Simulation summary

tetragonal Sr2Mn3Sb2O2 [I4/mmm, No. 139], (0 0 1) face, terminated by half a plane of Sr over MnO2 and, on the other side, terminated by half a plane of Sr over Sb
functional: r2SCAN meta-GGA
average surface energy of the two slab faces: 0.91 J m⁻²
mean direction-averaged surface stress (tensile positive): -0.1 N/m

In3SeF7 [P3m1]
functional: r2SCAN+rVV10
formation energy per atom: -2.37 eV per atom

AgCd2InS4 [I-42m], (110) surface, ending in Cd2S2 over AgInS2, from the bulk band edges
functional: HSE06 hybrid DFT
electron affinity (EA): 4.77 eV

triclinic Ba2MoO5 [P1, No. 1], (0 1 -1) face, terminated by O (out of BaO) over O, MoO, Ba (out of BaO) and O, from the bulk band edges
functional: HSE06 hybrid DFT
electron affinity (EA): 2.31 eV

Ba2YFe3O8 [P4/mmm], (102) surface, ending in half a plane of FeO over Ba
functional: r2SCAN+U
outward displacement of the outermost Fe atoms relative to the slab centre: -0.07 angstrom
outward displacement of the outermost O atoms relative to the slab centre: 1.08 angstrom

orthorhombic La2FeC [Immm, No. 71]
functional: r2SCAN+rVV10
computed monolayer band gap: 0.00 eV

tetragonal ordered Mg0.4Zn0.6Se0.2S0.8 [I-4m2, No. 119], Co substitutional on Mg (Co_Mg)
functional: r2SCAN with HSE06 band edges
remark: further charges may be stable
number of singly occupied orbitals in the +1 charge state: 4
number of singly occupied orbitals in the 0 charge state: 3
number of singly occupied orbitals in the -1 charge state: 2

monoclinic Ca2Ti3O8 [C2/m, No. 12], Ca-on-Ti antisite defect (Ca_Ti), Wyckoff position 4h (0, 0.27, 0.5)
functional: r2SCAN with HSE06 band edges
remark: further charges may be stable
zero-phonon line for electron capture in charge state -1: 3.25 eV
reorganisation energy λ for electron capture by a centre of charge -1: 1.45 eV
average phonon energy for electron capture in charge state -1: 59 meV
lower bound to the Huang-Rhys S factor for electron capture at a centre in charge state -1: 24.7
classical activation energy for non-radiative electron capture by a centre of charge -1: 0.56 eV
vertical emission energy for radiative electron capture by the -1 state: 1.80 eV

rhombohedral Sr3MgPtO6 [R-3c, No. 167], (10-11) face, terminated by O over SrMg, from the bulk band edges
functional: r2SCAN meta-GGA
IP: 4.05 eV

cubic La4MgIr [F-43m, No. 216], (1 1 1) face, terminated by 3 La over Mg, 3 La and 3 Ir
functional: r2SCAN meta-GGA
E_vac − EF: 2.69 eV

tetragonal YTiRuSi2 [I-4m2, No. 119], (0 0 1) face, terminated by Y over Si
functional: r2SCAN meta-GGA
E_vac − EF: 2.80 eV

trigonal La3C2 [P-3m1, No. 164]
functional: r2SCAN+rVV10
La–C nearest-neighbor distance: 2.53 angstrom

tetragonal ordered CuIn0.5Al0.5Te2 [I-42m, No. 121], (1 0 3) face, terminated by half a plane of Cu over Te
functional: r2SCAN+rVV10
average surface energy of the two slab faces: 0.55 J m⁻²
mean direction-averaged surface stress (tensile positive): 0.2 N/m

rhombohedral Sc4PdPt2 [R-3m, No. 166], (10-11) face, terminated by Sc over Pt, Sc and Pd
functional: r2SCAN meta-GGA
tensile surface stress τ averaged over in-plane directions: 0.4 N/m

cubic Cd3BeS4 [P-43m, No. 215], S interstitial (S_i)
functional: r2SCAN with HSE06 band edges
number of singly occupied orbitals in the +2 charge state: 0.00
number of singly occupied orbitals in the +1 charge state: 1
number of singly occupied orbitals in the 0 charge state: 0.00
number of singly occupied orbitals in the -2 charge state: 0.00

In2S3 [I41/amd], (001) surface, ending in 2 S over 2 In, 2 S and In
functional: r2SCAN meta-GGA
computed Eg(surface): 1.22 eV

double perovskite Sr2NdTaO6, La substitutional on Sr (La_Sr)
functional: r2SCAN with HSE06 band edges
remark: further charges may be stable
E_ZPL (hole capture, initial charge 0): 4.84 eV
relaxation energy for hole capture in charge state 0: 0.85 eV
mean phonon energy of the q → q + 1 hole-capture transition with q = 0: 70 meV
S (Huang–Rhys, lower bound) for h⁺ capture at q = 0: 12.2
classical barrier height Eb for nonradiative h⁺ capture at q = 0: 4.66 eV
vertical emission energy for radiative hole capture by the 0 state: 3.99 eV

monoclinic Yb2GeSe4 [P21/m, No. 11], (1 0 -2) face, terminated by Se over half a plane of Yb, half a plane of Yb, Se and Ge
functional: r2SCAN+rVV10
outward displacement of the outermost Se atoms relative to the slab centre: 0.01 angstrom

orthorhombic Y2Te5 [Cmcm, No. 63]
functional: r2SCAN+rVV10
exfoliation energy: 23.1 meV Å⁻²
per-atom exfoliation energy: 31 meV atom⁻¹
density of states D(EF) of the free-standing layer: 0.16 per eV per atom
work function W of the 2D sheet: 4.92 eV
monolayer thickness between outermost atomic centers: 18.05 angstrom

Ca2Co12P7 [P-6]
functional: r2SCAN meta-GGA
magnetic moment: 0.36 Bohr magnetons per atom

gamma-TeO2, (0 0 1) face, terminated by O over Te, from the bulk band edges
functional: HSE06 hybrid DFT
electron affinity (EA): 3.54 eV

magnesite (MgCO3) [R-3c, No. 167], Li interstitial defect (Li_i), at the defect's most favorable μ limit
functional: r2SCAN with HSE06 band edges
remark: further charges may be stable
formation energy at the VBM for charge state +1: -1.50 eV
formation energy at the VBM for charge state 0: 3.48 eV

Sn3O4 [P21/c], Cl on O's site, site 4e at 0.23 0.68 0.5
functional: HSE06 hybrid DFT
FWHM at room temperature of the luminescence from hole capture by a centre of charge 0: 0.39 eV

orthorhombic YFe6Ga6 [Immm, No. 71], (1 0 1) face, terminated by Ga over Ga and 4 Fe
functional: r2SCAN meta-GGA
E_vac − EF: 4.41 eV

cubic ordered CdTe0.75Se0.25 [P-43m, No. 215], (1 1 0) face, terminated by Cd2TeSe over Cd, from the bulk band edges
functional: r2SCAN+rVV10
IP: 5.57 eV

orthorhombic SrGa2B2O7 [Cmcm, No. 63], (1 1 1) face, terminated by half a plane of O over GaB, O, half a plane of O and O
functional: r2SCAN meta-GGA
energy of filled surface states above the top of the valence band: 1.09 eV
E_CBM − ESS (lowest unoccupied surface state): 0.14 eV
tensile surface stress τ averaged over in-plane directions: -0.3 N/m

monoclinic Ba6RhN [C2/m, No. 12]
functional: r2SCAN+rVV10
exfoliation energy: 38.2 meV Å⁻²
per-atom exfoliation energy: 247 meV atom⁻¹
density of states D(EF) of the free-standing layer: 1.25 per eV per atom
work function W of the 2D sheet: 2.52 eV
monolayer thickness between outermost atomic centers: 3.87 angstrom

rhombohedral BaNi2V2O8 [R-3, No. 148], (0001) face, terminated by half a plane of Ba over O, from the bulk band edges
functional: HSE06 hybrid DFT
IP: 5.85 eV

delafossite LaCuO2, (11-20) face, terminated by LaCuO2 over LaCuO2, from the bulk band edges
functional: HSE06 hybrid DFT
electron affinity (EA): 0.86 eV

triclinic ZnTaO3F [P-1, No. 2], Eu substitutional on Zn (Eu_Zn), at the defect's most favorable μ limit
functional: r2SCAN with HSE06 band edges
midgap formation energy: 1.07 eV

Nb3Sb [Pm-3n], (100) surface, ending in half a plane of Nb over Nb2Sb
functional: r2SCAN meta-GGA
E_vac − EF: 3.76 eV

orthorhombic NiSi [Pmmn, No. 59], (0 1 0) face, terminated by half a plane of NiSi over NiSi
functional: r2SCAN meta-GGA
outward displacement of the outermost Ni atoms relative to the slab centre: -0.43 angstrom
outward displacement of the outermost Si atoms relative to the slab centre: -0.30 angstrom